Task: estimate the PET-MAD-S 1.6 (machine-learned potential) result for Fr4HgP2 (space group R-3m).
Answer: elastic constant C44 7.24 GPa, Poisson's ratio (Hill average) 0.321, longitudinal speed of sound in a polycrystal 2.076 km/s, transverse speed of sound in a polycrystal 1.066 km/s and elastic Debye temperature 99.85 K

Q: What does SevenNet-0 (machine-learned potential) give for NbPt<sub>6</sub>Zn (space group P4/mmm, No. 123)?
A: The elastic constant C44 is 56.85 GPa, the Poisson's ratio (Hill average) is 0.398, the longitudinal speed of sound in a polycrystal is 4.029 km/s, the transverse speed of sound in a polycrystal is 1.662 km/s and the elastic Debye temperature is 223.5 K.

Task: estimate the r2SCAN meta-GGA result for Mn<sub>6</sub>PtAl (space group Pm-3, No. 200).
Answer: elastic constant C44 46.63 GPa, largest spin moment on one atom 3.754 μB, Poisson's ratio (Hill average) 0.253, longitudinal speed of sound in a polycrystal 4.870 km/s, transverse speed of sound in a polycrystal 2.802 km/s and elastic Debye temperature 374.0 K

Q: What does SevenNet-l3i5 (machine-learned potential) give for In<sub>7</sub>P<sub>4</sub>As<sub>3</sub> (space group R3m, No. 160) (R3m-type order, 29% pairs of dissimilar atoms)?
A: The elastic constant C44 is 24.74 GPa, the Poisson's ratio (Hill average) is 0.279, the Vickers hardness (empirical estimate) is 4.153 GPa, the longitudinal speed of sound in a polycrystal is 4.271 km/s, the transverse speed of sound in a polycrystal is 2.364 km/s and the elastic Debye temperature is 258.9 K.